First-principles data

rVV10 gives monoclinic Pt1 S3 Se1 Sn1 in Cm (remark: doubtful) a mean electron mass of 0.36 electron masses. rev-vdW-DF2 gives monoclinic Br1 Cl1 Ti1 in Cm (remark: doubtful: it relaxed to a cell whose proportions differ from the given one's by over 8%) a mean electron mass of 1.11 electron masses.